Compound, Case, Theory, Remark, "In 3d5/2 core ionization energy (relative to the vacuum level of the surface with no adsorbate, calibrated using one experimental peak) [eV]"
α-cristobalite SiO2(101) with 4.9 single silanols per nm², "In atom (bonded to 3 C, and to O of the surface) of intact adsorbed InEt3, coverage 0.61 per nm²", PBEsol ΔSCF on r²SCAN+rVV10 geometries, "its lab check passed, but had no case like this; its calibration, in a metal, may not carry over", 449.06